Calculated properties

Compound; Space group; Case; experiment; Theory; Remark; net magnetic moment μ [μB/atom]
Sn2CrTe2F2; P-4m2, #115; under biaxial strain of +4.5% in the (001) plane, other dimensions fixed; -; HSE; not the ground state; 0.0
CrRh2Sn; Fm-3m; -; -; PBEsol+SOC; -; 1.0
NpAlGa; P63/mmc; -; -; GGA-PBEsol; -; 1.2
Cu2MnGeS4; I-42m, #121; (001) biaxial strain, ε = +1%; -; HSE; -; 0.6
CoPd; R-3m, #166; at a pressure of 9 GPa; CoPd (phase not stated) at ambient pressure: saturation moment per atom = 1.16 μB; vdW-DF2; -; 1.0
CrNiAl2; P4/mmm, #123; -; -; SCAN; -; 0.6
TiMn2; Fd-3m, #227; parallel spin alignment; -; WC; -; 0.3
CrGaF6; R-3, #148; lattice parameters set to CrAlF6 values; -; GGA-PBEsol; -; 0.4
Sc4RhCo2Hg; R-3m, #166; under biaxial strain of +2.4% in the (0001) plane, other dimensions fixed; -; HSE; -; 0.3
CmO2; Fm-3m, #225; -; -; r²SCAN; -; 2.0
Ru6CoAg; Pm-3; -; -; r²SCAN; doubtful; 0.3
Sc2FeZn4Ge2; I4/mmm, #139; lattice parameters set to Sc2FeAl4Ge2 values; -; LAK; -; 0.3
Cr4NbGa3; I4/mmm; -; -; r²SCAN; -; 1.2
Nb3CrN3; Immm, #71; -; -; DFT-LDA; -; 0.0
Nb3VAs4Te4; C2, #5; -; -; HSE; -; 0.2
SrMnSn; P4/nmm; at 1 GPa; -; GAM; -; 0.0
Co6Cu2AgAl6; Fmmm; -; -; DFT-LDA; -; 0.4
MnV2S6; C2/m; -; -; optB88-vdW; -; 0.1
HfVS3Te; P3m1, #156; -; -; r2SCAN+SOC; -; 0.2
RuCrAs2; Pmc21; -; -; GGA-PBEsol; -; 0.6
Pt10FeNi; P2/m; -; -; GGA-PBEsol; not the ground state; 0.4
MoMnSe4; C2/m; -; -; SOGGA; -; 0.3
FePt3Mg2; P4/mmm, #123; -; -; HSE12s; -; 0.7
LaFeO3 (lanthanum orthoferrite); P4mm, #99; -; LaFeO3 (orthorhombic perovskite, Pnma): saturation moment per atom = 0.0088 μB (single crystal, in a saturating field, weak ferromagnetic moment of canted antiferromagnet); r2SCAN0; -; 0.0